Computed values

With r2SCAN meta-GGA, we obtain for the SrCoN (001) surface in #131 a surface energy per unit area of 1.18 J/m^2.
Calculations on the Pt2TlBi (11-20) surface in #187 with r²SCAN+rVV10 yield a surface energy per unit area of 1.04 J/m^2.
Calculations on the (210) surface of half-Heusler ZrNiSn in F-43m (no spin) with r2SCAN meta-GGA yield a surface energy per unit area of 2.12 J/m^2.
Calculations on the CaFe4B4 (110) surface in #86 with r2SCAN meta-GGA yield a surface energy per unit area of 2.08 J/m^2.
Calculations on the (11-20) surface of TbMg2 in P63/mmc with r2SCAN meta-GGA yield a surface energy per unit area of 0.98 J/m^2.
With r2SCAN meta-GGA, we obtain for the (114) surface of chalcopyrite BeSnAs2 in I-42d (remark: may be polar) a surface energy per unit area of 0.92 J/m^2.
With r2SCAN meta-GGA, we obtain for the (151) surface of V3Mo2B6 in Cmmm a surface energy per unit area of 3.17 J/m^2.
With r²SCAN+rVV10, we obtain for the Sc4GeN3 (10-12) surface in #194 a surface energy per unit area of 2.05 J/m^2.
With r2SCAN meta-GGA, we obtain for the clinopyroxene CaFeSi2O6 (110) surface a surface energy per unit area of 0.85 J/m^2.
With r2SCAN meta-GGA, we obtain for the Ti4N (130) surface in #65 a surface energy per unit area of 2.11 J/m^2.
With r²SCAN+rVV10, we obtain for the (110) surface of CF4 in C2/c a surface energy per unit area of 0.09 J/m^2.
With r2SCAN meta-GGA, we obtain for the Fe2Co13 (-113) surface in #2 a surface energy per unit area of 2.43 J/m^2.
Calculations on the mu-Ta7Fe6 (11-20) surface with r2SCAN meta-GGA yield a surface energy per unit area of 2.89 J/m^2.
Calculations on the (111) surface of HgMoO4 in C2/c with r2SCAN meta-GGA yield a surface energy per unit area of 0.31 J/m^2.
Calculations on the (011) surface of SrCa(CO3)2 in Pmc21 with r²SCAN+rVV10 yield a surface energy per unit area of 0.69 J/m^2.
With r2SCAN meta-GGA, we obtain for the ordered Sc0.125Ga0.875N (023) surface in #8 a surface energy per unit area of 1.79 J/m^2.
With r2SCAN meta-GGA, we obtain for the Ba3SiO5 (112) surface in #140 (remark: may be polar) a surface energy per unit area of 1.47 J/m^2.
With r2SCAN meta-GGA, we obtain for the Si2(CN2)N2 (111) surface in #41 (remark: may be polar) a surface energy per unit area of 1.72 J/m^2.
Calculations on the (110) surface of HgFe2O4 in Fd-3m with r2SCAN meta-GGA yield a surface energy per unit area of 1.00 J/m^2.
With r2SCAN meta-GGA, we obtain for the (112) surface of Al2SbP in I-42d a surface energy per unit area of 0.95 J/m^2.
With r2SCAN meta-GGA, we obtain for the ordered AgGa0.5Al0.5S2 (102) surface in #82 a surface energy per unit area of 0.57 J/m^2.
With r2SCAN meta-GGA, we obtain for the Sr(OH)2 (001) surface in #62 a surface energy per unit area of 0.41 J/m^2.
With r2SCAN meta-GGA, we obtain for the (110) surface of LaSiAs3 in Pna21 a surface energy per unit area of 0.57 J/m^2.
With r2SCAN meta-GGA, we obtain for the (010) surface of MgSb2(PO4)2(OH)2 in P1 a surface energy per unit area of 0.43 J/m^2.